At the r²SCAN+U level, Ni₂FeOF₅ (P4̄2₁m, no. 113) shows a site magnetic moment (max.) of 3.91 μ_B, a magnetization of 0.00 T and an energy change from FM to the most stable non-FM ordering of -49 meV per magnetic atom. According to DD-r²SCANH with spin-orbit coupling, KBaAs (P6₃/mmc, no. 194) has a theoretical VBM–CBM gap of 1.47 eV.